DFT-PBEsol run on WCu2In (space group P4/mmm, #123) finished: B0 = 161 GPa